DFT results

crystal	space group	system	theory	remark	result
K2BaCd2Te4	P-1	Sb substituting for Cd, 1 in 6	DFT-r2SCAN	-	net spin magnetic moment per cell 1 μB; largest single-site spin moment (m_max) 0.366 μB
rhombohedral Ba2AuO2Br	R-3m, rhombohedral	V_Br (q = 0), 24-atom supercell	DFT-PBEsol	-	net spin magnetic moment per cell 1 μB; largest single-site spin moment (m_max) 0.012 μB
hexagonal NaLiTe	P-62m, hexagonal	I_Te (next to 6 Li and 3 Na), 1/9 substitution	DFT (LDA)	doubtful	net spin magnetic moment per cell 0.000 μB; largest single-site spin moment (m_max) 0.000 μB
MnSb4Se7	C2/m	neutral Se vacancy (next to 1 Mn and 3 Sb), 36-atom cell	DFT-PBEsol	not the ground state	net spin magnetic moment per cell 15 μB; largest single-site spin moment (m_max) 4.211 μB
eta-manganese(II) nitride	-	vanadium at the Mn position (5-fold site), V doping level: 16.7%	DFT-HSE06	not the ground state; doubtful	net spin magnetic moment per cell 17.87 μB; largest single-site spin moment (m_max) 3.942 μB
monoclinic RbKI2O6	Pm, monoclinic	H_i (q = 0), 30-atom supercell	AM05	-	net spin magnetic moment per cell 1 μB; largest single-site spin moment (m_max) 0.663 μB
trigonal GaAl3As4	P3m1, trigonal	V_As (q = 0) (site 4 of 8), 64-atom supercell	DFT-HSE06	doubtful	net spin magnetic moment per cell 0.500 μB; largest single-site spin moment (m_max) 0.041 μB
FeTeSe	P2/m	neutral Se vacancy, 24-atom cell	r²SCAN+rVV10	doubtful: the moment doesn't fit the electron count, so bands are partly filled on this k-mesh	net spin magnetic moment per cell 5.665 μB; largest single-site spin moment (m_max) 2.509 μB
triclinic Y6Sb2As3Te	P-1, triclinic	Mo_Sb, 1/6 substitution	DFT-r2SCAN	doubtful	net spin magnetic moment per cell 2.842 μB
orthorhombic zinc metagermanate	Pnma, orthorhombic	Ga_Ge, 1/8 substitution	DFT (LDA)	doubtful	net spin magnetic moment per cell 0.200 μB; largest single-site spin moment (m_max) 0.008 μB
scheelite-type zirconium silicate	-	Ru_Zr, 1/4 substitution	DFT-r2SCAN	-	net spin magnetic moment per cell 2 μB
hexagonal WMo3S4Se4	P-6m2, hexagonal	Se_Mo (q = 0) (next to 6 S), 36-atom supercell	rev-vdW-DF2	doubtful	net spin magnetic moment per cell 0.065 μB; largest single-site spin moment (m_max) 0.023 μB
trigonal SbTe	P-3m1, trigonal	Co_Sb (site 1 of 3), 1/18 substitution	SOGGA	doubtful	net spin magnetic moment per cell 0.228 μB; largest single-site spin moment (m_max) 0.167 μB
monoclinic strontium tungstate	C2/c, monoclinic	Ni_W, 1/4 substitution	DFT-PBEsol	doubtful: it relaxed to a cell whose proportions differ from the given one's by over 8%	net spin magnetic moment per cell 4 μB; largest single-site spin moment (m_max) 1.481 μB
Hg2PCl2	C2/m	Cu substituting for Hg (next to 1 Cl and 1 P), 1 in 12	DFT-PBEsol	-	net spin magnetic moment per cell 1 μB; largest single-site spin moment (m_max) 0.378 μB
MgCu2SiS4	Pmn21	Na substituting for Mg, 1 in 4	DFT-PBEsol	doubtful	net spin magnetic moment per cell 0.195 μB; largest single-site spin moment (m_max) 0.014 μB